formula  space group  system  theory  remark  result
Sc2PdAu  P4/mmm  (110) slab, 9.4-Å-thick slab  r2SCAN  doubtful  density of states within about 0.2 eV of the Fermi level 0.789 states/eV per atom
CoPt  -  (10-10) film, about 9 Å thick, with Ni for the outermost Pt  HSE03  -  density of states within about 0.2 eV of the Fermi level 0.328 states/eV per atom; spin polarisation near the Fermi level -18.14 %; largest spin moment on one atom 2.272 μB
SrCa2Zn2Ga2  R-3m  (11-20) slab, 11.2-Å-thick slab  HSE12  -  density of states within about 0.2 eV of the Fermi level 0.339 states/eV per atom
YMn2PN  Cmcm  (100) slab, 5.4-Å-thick slab  PBEsol  -  density of states within about 0.2 eV of the Fermi level 0.613 states/eV per atom; spin polarisation near the Fermi level -11.74 %; largest spin moment on one atom 1.760 μB
Sc5CoAg4  P4/mmm  -  BEEF-vdW  -  density of states within about 0.2 eV of the Fermi level 0.892 states/eV per atom; spin polarisation near the Fermi level 1.95 %; largest spin moment on one atom 0.983 μB
WRh5  Amm2  -  PBEsol  -  density of states within about 0.2 eV of the Fermi level 0.989 states/eV per atom; shear modulus (Hill average) 134.8 GPa; Young's modulus (Hill average) 352.2 GPa; Poisson's ratio (Hill average) 0.307; longitudinal speed of sound in a polycrystal 5.877 km/s; transverse speed of sound in a polycrystal 3.103 km/s
LaPd4In2  -  (101) surface slab, roughly 9 angstroms thick, using the ordered phase's crystallographic axes, outermost indium atoms replaced by tin  LDA  -  density of states within about 0.2 eV of the Fermi level 0.460 states/eV per atom
LaCu2SnSb  -  (110) surface slab, thickness ≈ 9 Å, indexed as {100} in the underlying tetragonal cell  r2SCAN  -  density of states within about 0.2 eV of the Fermi level 0.387 states/eV per atom
Bi2SbTe  R-3m  (11-20) slab, 13.8-Å-thick slab  HSE06  doubtful  density of states within about 0.2 eV of the Fermi level 0.226 states/eV per atom
Au5Zn4Ge  P4/mmm  (101) slab, 12.5-Å-thick slab  PBEsol  -  density of states within about 0.2 eV of the Fermi level 0.261 states/eV per atom
Nb4InC2P  P-6m2  (11-20) surface, 4.8 Å film  r2SCAN  -  density of states within about 0.2 eV of the Fermi level 0.599 states/eV per atom
ScHf3Te8  C2/m  sheet, 2 layers  r²SCAN-L  -  density of states within about 0.2 eV of the Fermi level 0.271 states/eV per atom
Ca4Sn2N  I41/amd  (001) slab, 7.2-Å-thick slab  r2SCAN  doubtful  density of states within about 0.2 eV of the Fermi level 0.609 states/eV per atom
Ti2In  Cmcm  (001) slab, 12.0-Å-thick slab  PBEsol  -  density of states within about 0.2 eV of the Fermi level 1.492 states/eV per atom
RhAl3  P63/mmc  (11-20) slab, 10.6-Å-thick slab  MS0  -  density of states within about 0.2 eV of the Fermi level 0.296 states/eV per atom
NaZrS2  R-3m  (11-20) slab, 3.6-Å-thick slab  LDA  -  density of states within about 0.2 eV of the Fermi level 0.990 states/eV per atom
BaZn3Ga  I4mm  -  LDA  -  density of states within about 0.2 eV of the Fermi level 0.608 states/eV per atom
Rh3Pt7  C2/m  (100) surface, 13.7 Å film  SOGGA  -  density of states within about 0.2 eV of the Fermi level 1.907 states/eV per atom
Fe4Al3Si  P4/mmm  (110) surface, 9.9 Å film  MS0  -  density of states within about 0.2 eV of the Fermi level 0.303 states/eV per atom; spin polarisation near the Fermi level -1.97 %; largest spin moment on one atom 2.209 μB
MoPt2Si2Ge  -  (010) surface slab, roughly 9 angstroms thick, using the ordered phase's crystallographic axes, outermost silicon atoms replaced by nickel  HSE12s  -  density of states within about 0.2 eV of the Fermi level 0.376 states/eV per atom
YRhNiB2C  I-4m2  (100) surface, 7.2 Å film  r2SCAN  -  density of states within about 0.2 eV of the Fermi level 0.307 states/eV per atom
Sc4IrCoNi2  R-3m  (11-20) slab, 4.4-Å-thick slab  r²SCAN+rVV10  -  density of states within about 0.2 eV of the Fermi level 0.766 states/eV per atom
ScHfAu4  C2/m  (010) slab, 8.8-Å-thick slab  vdW-DF3-opt2  -  density of states within about 0.2 eV of the Fermi level 0.601 states/eV per atom
Pd2Ni  I4/mmm  -  r2SCAN  -  density of states within about 0.2 eV of the Fermi level 0.915 states/eV per atom; mean Fermi velocity 3.931 10⁵ m/s; spin polarisation near the Fermi level -74.01 %; largest spin moment on one atom 1.069 μB
Nb2WCN2  P-6m2  -  HSE06  -  density of states within about 0.2 eV of the Fermi level 0.159 states/eV per atom
HfCuGe2  P4/nmm  (100) slab, 5.6-Å-thick slab  HSE06  -  density of states within about 0.2 eV of the Fermi level 0.484 states/eV per atom
CaMg4La5  P4/mmm  (110) surface, 11.1 Å film  r²SCAN+SOC  doubtful  density of states within about 0.2 eV of the Fermi level 1.164 states/eV per atom
MnAsS4  C2/m  -  HSE06  -  density of states within about 0.2 eV of the Fermi level 0.133 states/eV per atom; spin polarisation near the Fermi level -21.19 %; largest spin moment on one atom 3.169 μB
Hf3TiP4  P3m1  -  HSE06  -  density of states within about 0.2 eV of the Fermi level 0.229 states/eV per atom
MgAg2In  Fm-3m  (110) slab, 4.7-Å-thick slab  r2SCAN  doubtful  density of states within about 0.2 eV of the Fermi level 0.349 states/eV per atom
YPd2Au8  -  (100) surface slab, roughly 7 angstroms thick, using the ordered phase's crystallographic axes, outermost gold atoms replaced by silver  r2SCAN  doubtful  density of states within about 0.2 eV of the Fermi level 0.402 states/eV per atom
Pd6CuAl2  Fmmm  (001) slab, 12.1-Å-thick slab  HSE03  -  density of states within about 0.2 eV of the Fermi level 0.232 states/eV per atom